First-principles data

RPBE on r²SCAN+rVV10 geometries predicts that tetragonal (P4mm) PbTiO3(001) sandwiched between RuO2-terminated SrRuO3(001) electrodes under short-circuit conditions (17 cation planes thick, ending in PbO, cubic perovskite SrRuO3 strained to fit the film, abrupt single-domain model, with Sr in place of all the outermost cations at its top interface) (remark: not checked against measurements; carriers spilled into the film in r2SCAN+rVV10, so barriers and fields reflect a pinned band edge, not the interface; sensitive to spin; a band edge is near the Fermi level in r2SCAN+rVV10, so carriers may spill into the film) has a difference between the polarities in the two interfaces' mean electron barrier (polarized up minus down) of -0.38 eV.
LDA on r²SCAN+rVV10 geometries predicts that an orthorhombic (Pca2_1) Hf0.5Zr0.5O2(001) ferroelectric capacitor with Ti-terminated TiN(111) electrodes at zero bias (8 cation planes thick, ordered alloy, rock-salt TiN strained to fit the film, abrupt single-domain model, polarization counted from cubic fluorite, with 1/6 O removed for each outermost cation at its top interface) (remark: not checked against measurements; a band edge is near the Fermi level in r2SCAN+rVV10, so carriers may spill into the film) has a difference between the polarities in the two interfaces' mean electron barrier (polarized up minus down) of -0.06 eV.